Simulation summary

[PBEsol] Co₃NiSi₈ (cobalt nickel silicide) (space group No. 65): density of states within about 0.4 eV of the Fermi level = 0.265 states/eV per atom